LiAg3H4F8 in R-3m by SevenNet-l3i5 (machine-learned potential) => elastic constant C44 4.90 GPa, highest zone-centre vibration of the computed cell 1577 cm⁻¹, energy of mixing from AgHF2 and LiHF2 in the R-3m structure 15.48 meV/atom
FeCo2Ni3 in P4mm by MACE-MPA-0 (machine-learned potential) => elastic constant C44 128.5 GPa, Poisson's ratio (Hill average) 0.297, longitudinal speed of sound in a polycrystal 6.041 km/s, transverse speed of sound in a polycrystal 3.247 km/s, elastic Debye temperature 483.5 K
NaAg2SbS4 in I-42m by PET-OMAD-S (machine-learned potential) => elastic constant C44 11.57 GPa
AgLi2 in R3m, No. 160 by MACE-MPA-0 (machine-learned potential) => elastic constant C44 7.05 GPa, Poisson's ratio (Hill average) 0.367, longitudinal speed of sound in a polycrystal 3.332 km/s, transverse speed of sound in a polycrystal 1.528 km/s, elastic Debye temperature 196.3 K
YLaBe3As4 in P-6m2, No. 187 by MACE-MPA-0 (machine-learned potential) => elastic constant C44 24.04 GPa, highest zone-centre vibration of the computed cell 693.6 cm⁻¹
cadmium(II) chloride in P-3m1, No. 164 by SevenNet-0+D3(BJ) (machine-learned potential) => elastic constant C44 3.90 GPa, Poisson's ratio (Hill average) 0.297
ZrCo6Si6 in P6/mmm by PET-OMat-S (machine-learned potential) => elastic constant C44 108.5 GPa, highest zone-centre vibration of the computed cell 511.3 cm⁻¹, Poisson's ratio (Hill average) 0.245, longitudinal speed of sound in a polycrystal 7.526 km/s, transverse speed of sound in a polycrystal 4.373 km/s, elastic Debye temperature 629.9 K
AlGa2P2As in P3m1, No. 156 by GFN1-xTB (tight binding) => elastic constant C44 26.13 GPa, Poisson's ratio (Hill average) 0.275, Vickers hardness (empirical estimate) 4.660 GPa
zircon-type thorium orthogermanate by r²SCAN => elastic constant C44 55.34 GPa, highest zone-centre vibration of the computed cell 826.9 cm⁻¹, Poisson's ratio (Hill average) 0.350, longitudinal speed of sound in a polycrystal 5.861 km/s, transverse speed of sound in a polycrystal 2.815 km/s, elastic Debye temperature 387.4 K
MgGeTiSnO6 in R3 by MACE-MPA-0 (machine-learned potential) => elastic constant C44 38.30 GPa, highest zone-centre vibration of the computed cell 711.0 cm⁻¹, Poisson's ratio (Hill average) 0.306, longitudinal speed of sound in a polycrystal 6.052 km/s, transverse speed of sound in a polycrystal 3.201 km/s, elastic Debye temperature 463.9 K
Al4Ga3ScN8 in R-3m, No. 166 by PET-OMat-S (machine-learned potential) => elastic constant C44 124.4 GPa, highest zone-centre vibration of the computed cell 716.8 cm⁻¹, energy of mixing from ScAlN2 and GaAlN2 in the R-3m structure 10.59 meV/atom, Poisson's ratio (Hill average) 0.216, longitudinal speed of sound in a polycrystal 8.840 km/s, transverse speed of sound in a polycrystal 5.320 km/s
SnV4Ge3H4 in P-6m2, No. 187 by MACE-MPA-0 (machine-learned potential) (remark: doubtful: it relaxed to a cell whose proportions differ from the given one's by over 8%) => elastic constant C44 74.10 GPa, highest zone-centre vibration of the computed cell 1532 cm⁻¹, energy of mixing from VSnH and VGeH in the P-6m2 structure 13.03 meV/atom
Zn2Mg2Te3Se in R3m, No. 160 by MACE-MPA-0 (machine-learned potential) => elastic constant C44 14.27 GPa, highest zone-centre vibration of the computed cell 286.3 cm⁻¹, Poisson's ratio (Hill average) 0.323, longitudinal speed of sound in a polycrystal 3.820 km/s, transverse speed of sound in a polycrystal 1.954 km/s, elastic Debye temperature 208.2 K
Ga2AlAsSb2 in P3m1 by PET-OMAD-S (machine-learned potential) => elastic constant C44 25.66 GPa, Poisson's ratio (Hill average) 0.272, Vickers hardness (empirical estimate) 4.315 GPa, longitudinal speed of sound in a polycrystal 4.270 km/s, transverse speed of sound in a polycrystal 2.388 km/s, elastic Debye temperature 264.5 K
Al6CuNi2Pt in P3m1, No. 156 by PET-OMat-S (machine-learned potential) => elastic constant C44 72.60 GPa, Poisson's ratio (Hill average) 0.255, longitudinal speed of sound in a polycrystal 6.122 km/s, transverse speed of sound in a polycrystal 3.510 km/s, elastic Debye temperature 473.2 K
magnesium metasilicate in R3c, No. 161 by rigid-ion Morse (force field) => elastic constant C44 77.36 GPa, Poisson's ratio (Hill average) 0.305, longitudinal speed of sound in a polycrystal 9.423 km/s, transverse speed of sound in a polycrystal 4.990 km/s, elastic Debye temperature 801.4 K; vs experimental value: MgSiO3 (bridgmanite, Pnma): transverse speed of sound = 6.69 km/s; MgSiO3 (enstatite, Pbca): Poisson's ratio = 0.22, Debye temperature = 731 K (298 K, from elastic constants, from room-temperature elastic moduli); MgSiO3 (perovskite, Pnma): longitudinal speed of sound = 10.94 km/s (298 K, isotropic average)
FeTl2GeTe4 in I-42m, No. 121 by SevenNet-l3i5 (machine-learned potential) => elastic constant C44 6.64 GPa, Poisson's ratio (Hill average) 0.327, longitudinal speed of sound in a polycrystal 2.113 km/s, transverse speed of sound in a polycrystal 1.071 km/s, elastic Debye temperature 112.6 K
Cr2WNbN2 in P4mm, No. 99 by MACE-MPA-0 (machine-learned potential) => elastic constant C44 76.58 GPa, Poisson's ratio (Hill average) 0.327, longitudinal speed of sound in a polycrystal 6.051 km/s, transverse speed of sound in a polycrystal 3.071 km/s, elastic Debye temperature 460.1 K
Zn4Hg4S4Te3Se in P3m1 by MACE-MPA-0 (machine-learned potential) => elastic constant C44 13.66 GPa, highest zone-centre vibration of the computed cell 256.0 cm⁻¹, energy of mixing from ZnHgSSe and ZnHgSTe in the P3m1 structure 2.942 meV/atom
Fe4ZrHf in P-6m2, No. 187 by PET-OMat-S (machine-learned potential) => elastic constant C44 55.33 GPa
VMg2Br6 in P-31m, No. 162 by MACE-MPA-0+D3(BJ) (machine-learned potential) => elastic constant C44 29.68 GPa, Poisson's ratio (Hill average) 0.253
CuGaAl in F-43m by GGA-PBEsol => elastic constant C44 57.43 GPa, Poisson's ratio (Hill average) 0.297, longitudinal speed of sound in a polycrystal 5.374 km/s, transverse speed of sound in a polycrystal 2.889 km/s, elastic Debye temperature 383.6 K
Ta2LiNaO6 in R3, No. 146 by MACE-MPA-0 (machine-learned potential) => elastic constant C44 65.36 GPa, highest zone-centre vibration of the computed cell 916.8 cm⁻¹, Poisson's ratio (Hill average) 0.222, longitudinal speed of sound in a polycrystal 5.347 km/s, transverse speed of sound in a polycrystal 3.197 km/s, elastic Debye temperature 463.8 K
Cu2Co in I4/mmm, No. 139 by MEAM (force field) => elastic constant C44 79.16 GPa, Poisson's ratio (Hill average) 0.328, longitudinal speed of sound in a polycrystal 5.238 km/s, transverse speed of sound in a polycrystal 2.651 km/s, elastic Debye temperature 389.9 K
Nb2CO in P-62m, No. 189 by MACE-MPA-0 (machine-learned potential) => elastic constant C44 69.62 GPa
In2Ga3As4Sb in R3m by PET-OMAD-S (machine-learned potential) => elastic constant C44 23.86 GPa, Poisson's ratio (Hill average) 0.283, Vickers hardness (empirical estimate) 4.168 GPa, longitudinal speed of sound in a polycrystal 4.080 km/s, transverse speed of sound in a polycrystal 2.245 km/s, elastic Debye temperature 251.2 K
In2Zn2CdO6 in R3m, No. 160 by MACE-MPA-0+D3(BJ) (machine-learned potential) => elastic constant C44 27.65 GPa, Poisson's ratio (Hill average) 0.381
HgCd2SeTe2 in P3m1, No. 156 by Stillinger-Weber (force field) => elastic constant C44 17.84 GPa, Poisson's ratio (Hill average) 0.310, longitudinal speed of sound in a polycrystal 3.294 km/s, transverse speed of sound in a polycrystal 1.727 km/s, elastic Debye temperature 181.3 K
ZnCrTe2 in R-3m, No. 166 by PET-OMat-S (machine-learned potential) (remark: not the ground state) => elastic constant C44 16.08 GPa, Poisson's ratio (Hill average) 0.334, longitudinal speed of sound in a polycrystal 3.408 km/s, transverse speed of sound in a polycrystal 1.702 km/s, elastic Debye temperature 198.0 K
In3AgCu2Ni6 in P-6m2, No. 187 by PET-OMat-S (machine-learned potential) => elastic constant C44 31.89 GPa, highest zone-centre vibration of the computed cell 285.9 cm⁻¹, energy of mixing from Ni2AgIn and Ni2CuIn in the P-6m2 structure 3.643 meV/atom, Poisson's ratio (Hill average) 0.338, longitudinal speed of sound in a polycrystal 4.534 km/s, transverse speed of sound in a polycrystal 2.243 km/s
ilmenite-type LN by GGA-PBEsol => elastic constant C44 21.64 GPa, Poisson's ratio (Hill average) 0.304, longitudinal speed of sound in a polycrystal 5.642 km/s, transverse speed of sound in a polycrystal 2.991 km/s, elastic Debye temperature 447.3 K; vs experimental value: LiNbO3 (R3c): Poisson's ratio = 0.25, longitudinal speed of sound = 6570 m/s, Debye temperature = 583 K (4 to 10 K, calorimetric, niobium-rich crystal, heat capacity); LiNbO3 (trigonal, R3c): transverse speed of sound = 3.777 km/s (single crystal, 293 K, Hill average of single-crystal constants, adiabatic, resonance)
Al4P2S3 in P-6m2, No. 187 by PET-OMAD-S (machine-learned potential) => elastic constant C44 6.04 GPa